DFT results

With DFT (r2SCAN), we obtain for an O atom (of a hydroxyl; neighbours Ga at 1.87 Å (which has 4 O), In at 2.20 Å (5 O); H at 0.975 Å; 0.97 Å from the defect) at interstitial H (charge +1; as a hydroxyl; nearest metals Ga at 2.4 Å, In at 2.6 Å, Ga at 2.7 Å, Zn at 2.9 Å and Ga at 3.2 Å) in amorphous multicomponent oxide with In, Ga and Zn cations in a mole ratio of 1:3:2 (remark: such values missed their lab check; a learned potential made the glass) a C_Q(¹⁷O) of -6.21 MHz and an electric field gradient asymmetry parameter of 0.78.

Calculations on the band of the rock of SnH3 bonded to Ge (2 modes per cell) at the reacting site after the step SnH4(g) → SnH3* + H* (at neighbouring atoms of two dimers in one row (bare Ge and bare Ge)) on clean, 2×1-reconstructed (001) face of silicon (cell area 2.4 nm²) with r2SCAN+rVV10 (remark: not checked against measurements; the product may have lower forms) yield an IR intensity per cell with the field normal to the surface of 0.9 km/mol.

With harmonic transition-state theory on RPBE//rev-vdW-DF2, we obtain for MoOCl4* + SiI3* → MoOCl3* + SiClI3* on Si-terminated h-MoSi2(10-11) (remark: the surface itself rearranges; an adsorbate has partly split; the path may rise further; only an estimate, as no saddle converged; further bonds break past the saddle) a 200 °C forward rate constant per site at unit coverages, log10(k/s⁻¹) of -3.1, a 300 °C forward rate constant per site at unit coverages, log10(k/s⁻¹) of -0.3 and a 400 °C forward rate constant per site at unit coverages, log10(k/s⁻¹) of 1.6.

Calculations on Ti substituting for Sc at the coincidence interface of Al3Sc(111) with Ru(0001) (one solute atom per 0.87 nm², matched at 3:13 surface cells, rotated by 16.1°, Ru strained by 2.7% and 2.7%) with DFT (r2SCAN) (remark: this method missed its lab check; an idealized interface, with no sites tried inside the Ru; the conductor would break within itself first) yield a Δ(2γ_int) per solute atom in the Rice-Wang model, solute on the Al3Sc fracture surface (negative = embrittling) of 0.09 eV and a solute-induced change in the work of separation per unit area, with the solute left on the Al3Sc fracture surface of 0.02 J/m^2.

Calculations on the gas-phase protolysis WBr5 + N2H4 → W(NH2NH)Br4 + HBr with PBE0-D3(BJ)//ωB97X-D3(BJ) (remark: the same calculation in ωB97M-V missed its lab check on activation energies; strong spin-orbit coupling is left out) yield a Δ‡H at 298 K (doublet PES, referenced to separated reactants) of -29.3 kJ/mol.

With ωB97X-D3(BJ), we obtain for gaseous SiBr(OH)3 a dipole moment μ of 0.59 D.

With PBEsol on HSE06 geometries, we obtain for N on O's site next to a vacancy of O in MgO (Fm-3m) (charge +2, spin 1/2, about C2 symmetry, nucleus: Mg with 5 O at 2.03 to 2.11 Å and 1 N at 2.19 Å, 2.19 Å from the atom with the most spin, mean of 2 alike) (remark: the isotropic part lacks core polarization) an isotropic hyperfine constant a(²⁵Mg) of -2.49 MHz and a ²⁵Mg axial hyperfine parameter b (A∥ = a + 2b) of -1.55 MHz.

With optB88-vdW//rev-vdW-DF2, we obtain for the reaction Rh(acac)(cod)* → Rh(CH3C(O)CHC(CH2)O)(cod)* + H* on Rh(111) precovered with 5.1 O per nm² (1.57 nm² cell, acac: acetylacetonate, cod: 1,5-cyclooctadiene) (remark: the same calculation in rev-vdW-DF2 missed its lab check on clean surfaces' barriers) an activation barrier relative to the adsorbed reactant of 0.64 eV and an ETS(covered) − ETS(clean), both relative to the gas phase of 0.83 eV.